At the r2SCAN+rVV10 level, K5US5 (C2/m) shows a nearest neighbours (U–S) of 2.58 Å and a nearest neighbours (K–S) of 2.99 Å. According to DFT (r2SCAN), zirconium iron germanide (Zr2FeGe2) (P4/mbm) has a nearest neighbours (Ge–Ge) of 2.49 Å, a nearest neighbours (Fe–Ge) of 2.59 Å and a nearest neighbours (Zr–Ge) of 2.68 Å. At the DFT (r2SCAN) level, bismuth zirconium tantalum oxide (BiZrTaO6) (P-31c) shows a nearest neighbours (Ta–O) of 1.99 Å, a nearest neighbours (Zr–O) of 2.10 Å and a nearest neighbours (Bi–O) of 2.39 Å. At the r2SCAN+rVV10 level, cesium rubidium bromide (Cs5Rb3Br8) (R-3m) shows a nearest neighbours (Rb–Br) of 3.47 Å and a nearest neighbours (Cs–Br) of 3.54 Å. At the DFT (r2SCAN) level, nickel sulfide (Ni3S8) (R-3) shows a nearest neighbours (S–S) of 2.03 Å and a nearest neighbours (Ni–S) of 2.36 Å. At the DFT (r2SCAN) level, Y9Mg5Ni4 intermetallic (P4/mmm) shows a nearest neighbours (Y–Ni) of 2.75 Å, a nearest neighbours (Mg–Mg) of 3.12 Å and a nearest neighbours (Y–Mg) of 3.30 Å. At the DFT (r2SCAN) level, Pb4P6N12S (I-43m) shows a nearest neighbours (P–N) of 1.63 Å, a nearest neighbours (Pb–N) of 2.55 Å and a nearest neighbours (Pb–S) of 2.79 Å. At the DFT (r2SCAN) level, lithium thallium sulfide (LiTlS2) (Pna2_1) shows a nearest neighbours (Li–S) of 2.44 Å and a nearest neighbours (Tl–S) of 2.54 Å.